r²SCAN+rVV10 run on TlInSiS4 (Pnma) finished: ΔHf = -0.7 eV/atom
r²SCAN+U run on nickel tantalate (NiTa2O6) (Pbcn) finished: energy above hull (E_hull) = 0.0 meV atom⁻¹, ρ = 8.50 g/cc, formation energy with SOC = -2.791 eV/atom